At the DFT (r2SCAN) level, TaNb₂MoCo₂ (Fmm2) shows a lightness (L*) of 83, a CIELAB a* of 1, a colour coordinate b* of 3 and a C* of 3.